DFT results

Na3AsTe3 in R3m, no. 160 was studied in r2SCAN, where its formation energy equals -0.69 eV per atom. Within r²SCAN+rVV10, TiCuSb in Cmcm is found to have a formation energy of -0.22 eV per atom. Fe3Se2S4 in P21/c, no. 14 was studied in r2SCAN, where its formation energy equals -0.42 eV per atom. Within r²SCAN+rVV10, WSCl4 in P-1, no. 2 is found to have a formation energy of -1.02 eV per atom. SrBi2Te4 in R-3m was studied in r²SCAN+rVV10, where its formation energy equals -0.74 eV per atom. Within r2SCAN, ScHfN2 in I41/amd, no. 141 is found to have a formation energy of -2.12 eV per atom. ScMgCuP2 in P3m1, no. 156 was studied in r2SCAN, where its formation energy equals -0.96 eV per atom. half-Heusler ScPtBi was studied in r2SCAN, where its formation energy equals -1.06 eV per atom. Within r2SCAN, Li2MgPt4Zn in P-6m2, no. 187 is found to have a formation energy of -0.54 eV per atom. PdAuBi2 in P-3m1 was studied in r2SCAN, where its formation energy equals -0.18 eV per atom. Within rev-vdW-DF2, NbOI3 in C2, no. 5 is found to have a formation energy of -1.11 eV per atom. Within PBEsol, CaCd2In in P4/mmm is found to have a formation energy of -0.28 eV per atom. Within r2SCAN, ReIrB4 in P-6m2, no. 187 is found to have a formation energy of -0.29 eV per atom. Within r2SCAN, TiGe in Cmcm, no. 63 is found to have a formation energy of -0.63 eV per atom. Within r²SCAN+rVV10, Sn(NH3)2Br2 in C2/m, no. 12 is found to have a formation energy of -0.52 eV per atom. Within r²SCAN+D4, VO(OH)2 in Cmcm is found to have a formation energy of -1.83 eV per atom.